First-principles data

compound, system, method, remark, Δγ_GB (specific resistance change from the clean GB) [fΩ m²], resistance–area product (RA) [fΩ m²], mean electron reflection probability [%], "area-normalised Landauer conductance, G/A [×10¹⁵ S/m²]"
N solute at the Σ19(331)[1-10] STGB in fcc Cu, "at interstitial sites, 0.9 atoms nm⁻² of solute", r²SCAN + Landauer transport, this method missed its lab check on pure metals' clean boundaries; may not be converged, 0.106, 0.361, 29.4, 0.8160
O at the symmetric Σ9 (221)[1-10] tilt GB in Ir (fcc), "substitutional at Ir site, 4.51 solute atoms/nm²", LAK + Landauer transport, the same calculation in r2SCAN missed its lab check on pure metals' clean boundaries; may not be converged, 0.353, 1.03, 66.4, 0.6466
B at the Σ3 (112)[1-10] coherent twin boundary in bcc W, "at interstitial sites, 8.13 atoms nm⁻² of solute", PBEsol + spin-orbit coupling + Landauer transport, the same calculation in r2SCAN missed its lab check on pure metals' clean boundaries; may not be converged, 0.3, 1.49, 53.8, 0.3612
substitutional Ti (Ni site) at the (101) twin boundary of NiSi in the MnP structure, boundary loaded with 0.99 solute atoms per nm², LAK + Landauer transport, the same calculation in r2SCAN missed its lab check on pure metals' clean boundaries; a lower structure may exist; may not be converged, 0.020, 1.78, 52.3, 0.2944
Cl impurity at the hcp Ru (10-13)[1-210] symmetric tilt GB, "substitutional at Ru site, 4.5 solute atoms/nm²", LAK + Landauer transport, the same calculation in r2SCAN missed its lab check on pure metals' clean boundaries; may not be converged, 0.285, 0.603, 51.6, 0.8559
Mn substituting for Ru at the Σ7 (321)[-111] symmetric tilt grain boundary in CsCl-type RuAl, 3.0 solute atoms per nm², LDA + Landauer transport, the same calculation in r2SCAN missed its lab check on pure metals' clean boundaries; what a magnetic solute adds depends strongly on the functional; may not be converged, 0.23, 1.29, 63.9, 0.4940
"Mg dopant at a symmetric tilt grain boundary in bcc Mo (Σ17, boundary plane (530), rotation axis [001])", "substitutional at Mo site, 1.15 solute atoms/nm²", PBEsol + Landauer transport, the same calculation in r2SCAN missed its lab check on pure metals' clean boundaries; may not be converged, 0.071, 0.882, 52.2, 0.5916
Ru substituting for Si at the Σ9 (221)[1-10] symmetric tilt grain boundary in fluorite CoSi2, 0.79 solute atoms per nm², PBEsol + Landauer transport, the same calculation in r2SCAN missed its lab check on pure metals' clean boundaries; may not be converged, 0.98, 2.87, 70.2, 0.2443
L12 Al₃Sc Σ5 (310)[001] STGB containing Ni substituted for Al, boundary loaded with 1.89 solute atoms per nm², LAK + Landauer transport, the same calculation in r2SCAN missed its lab check on pure metals' clean boundaries; may not be converged, 0.17, 1.97, 53.3, 0.2697
Zn at the symmetric Σ9 (221)[1-10] tilt GB in Rh (fcc), "substitutional at Rh site, 2.31 solute atoms/nm²", PBEsol + Landauer transport, the same calculation in r2SCAN missed its lab check on pure metals' clean boundaries; may not be converged, 0.078, 0.485, 52.1, 1.075
substitutional Ti on the Ni site of the Σ9(221)[1-10] symmetric tilt grain boundary in CsCl-type NiAl, boundary loaded with 4.06 solute atoms per nm², PBEsol + Landauer transport, the same calculation in r2SCAN missed its lab check on pure metals' clean boundaries; a lower structure may exist; may not be converged, 0.070, 1.13, 54.7, 0.4828